[RPBE//rev-vdW-DF2] CH2C(CH)N* dissociation to CHC(CH)N* + H* at the (111) surface of molybdenum (remark: not checked against measurements): reaction energy at infinite separation of the adsorbed species = -0.18 eV
[optB88-vdW//rev-vdW-DF2] Si(CH3)2(OH)* dissociation into Si(CH3)2* and OH* on Ru(0001) (remark: not checked against measurements): reaction energy at infinite separation of the adsorbed species = 0.39 eV
[optB88-vdW//r2SCAN+rVV10] amorphous SiO2 with 4.1 OH per nm², reaction O-H* + Hf(OtBu)4 → O-Hf(OtBu)3* + tBuOH (Hf(OtBu)4 = tetrakis(tert-butoxo)hafnium) at a full inhibitor layer of acetic acid (bound by AcOH + OH* → C2H3O2* + H2O; 3.4 per nm²), less one molecule per cell,, 1.45 nm² cell (remark: not checked against measurements; one patch of a glass that a learned potential made; the slab has a lower form): reaction energy to the adsorbed products, relative to the separated reactants = -1.79 eV